We ran r2SCAN+rVV10 on the neutral point defect H_i in RbCrCl3 (C2/c) (40-atom supercell, referenced to the pure elements) (remark: not the ground state; doubtful: it includes the strain energy of another functional's geometry) and found that its E_f is 0.8 eV.
We ran r2SCAN+D3(BJ)-ATM on the neutral point defect V_Ge (9-fold site) in Sc5Ge3 (Fmmm) (Ge-rich case, periodic cell with 32 atoms) and found that its E_f is 3.1 eV.
We ran DFT-PBEsol on the neutral point defect V_Pb (next to 5 Se and 1 Te) in Pb3SnSe3Te (Amm2) (32-atom supercell, referenced to the pure elements) and found that its E_f is 1.7 eV.
We ran OFR2 on the neutral point defect Sc_Zr in MgScZr (P4/nmm) (24-atom supercell, referenced to the pure elements) (remark: doubtful: it includes the strain energy of another functional's geometry) and found that its E_f is 0.0 eV.
When the neutral point defect B_i in Hf4Zr3N8 (C2/m) (30-atom supercell, referenced to the pure elements) is calculated with DFT-r2SCAN (remark: doubtful), the E_f is 2.6 eV.
When the neutral point defect P_Cu in LaCu4P3 (P4/mmm) (32-atom supercell, referenced to the pure elements) is calculated with SevenNet-l3i5 (machine-learned potential), the E_f is 1.0 eV.
We ran DFT-PBEsol on the neutral point defect V_Zn (site 2 of 2) in NbPt12Zn3 (P4/mmm) (32-atom supercell, referenced to the pure elements) and found that its E_f is 2.3 eV.
When a neutral C interstitial in Ta5Mo (P4/mmm) (24-atom cell, Mo-rich) is calculated with DFT-r2SCAN, the E_f is -1.1 eV.